Simulation summary

amorphous In-Ga-Zn-O (In:Ga:Zn = 5:1:3), O atom (neighbours In at 2.11 Å (which has 5 O), In at 2.15 Å (6 O), In at 2.31 Å (6 O)), defect-free, quenched sample 1, 1 eV broadening, energy scale calibrated to ZnO's measured peak by r2SCAN with a full core hole (remark: such values missed their lab check; a learned potential made the glass) → onset of the O K-edge absorption (where the cross-section reaches 0.25 Mb) 531.31 eV, centroid of the O K-edge absorption (over 528 to 548 eV) 537.93 eV, peak energy of the O K-edge absorption (1st of 2 peaks) 532.9 eV, peak energy of the O K-edge absorption (2nd of 2 peaks) 536.1 eV
AlH2Cl* → AlH2* + Cl* on Al/Sc-terminated Al3Sc(111) by harmonic transition-state theory on r2SCAN+rVV10//rev-vdW-DF2 (remark: the same calculation in rev-vdW-DF2 missed its lab check on barriers; the saddle has no imaginary mode on a rigid slab) → log10 of the forward rate constant in s⁻¹ (200 °C) 11.3, log10 of the forward rate constant in s⁻¹ (300 °C) 11.6, log10 of the forward rate constant in s⁻¹ (400 °C) 11.7, log10 of the backward rate constant in s⁻¹ (300 °C, per site at unit coverages) 8.9, log10 of the reaction probability per collision from the gas (300 °C) 0.0
D023-ZrGa3, r2SCAN structure by r2SCAN + Boltzmann transport with a constant mean free path (remark: this method missed its lab check; so anisotropic that a polycrystal's value can lie far from the mean) → apparent carrier density from the size of the mean Hall coefficient at 295 K 5.38 ×10²² cm⁻³, Hall mobility at 295 K per nm of mean free path 0.631 cm²/(V s)
tantalum metal [Im-3m, No. 229], random distribution of interstitial nitrogen, 6.0 per 100 lattice sites, atoms at rest, averaged over directions by PBEsol + Kubo-Greenwood (remark: not checked against measurements) → residual resistivity 27.7 μΩ cm, residual resistivity per defect concentration 4.6 μΩ cm per % of sites
dissociative (e,2e) reaction of gas-phase AuF3 leading to neutral AuF2 and the F⁺ ion by PBE0-D3(BJ)//ωB97X-D3(BJ) (remark: not checked against measurements) → thermochemical threshold energy at 0 K 19.12 eV
rutile GeO2 [P42/mnm], In on Ge's site by r2SCAN with HSE06 band edges + a polaron self-interaction correction (remark: the host's gap may be too narrow; this method missed its lab check) → transition level above valence band (0/-1) 0.67 eV, transition level below conduction band (0/-1) 3.09 eV
system of two uncharged K atoms in free space, lowest electronic state found, spin-unrestricted by scalar-relativistic r2SCAN → net number of unpaired spins (2.6 Å apart) 0.00, net number of unpaired spins (2.8 Å apart) 0.00, net number of unpaired spins (3 Å apart) 0.00, net number of unpaired spins (3.25 Å apart) 0.00
isolated Se adatom on an unsupported InSe monolayer by r2SCAN+rVV10 (remark: the same atoms are lower as another defect; not checked against measurements) → formation energy when neutral (from solid Se) 1.38 eV, formation energy when neutral (In-rich) 2.58 eV, formation energy when neutral (Se-rich) 1.38 eV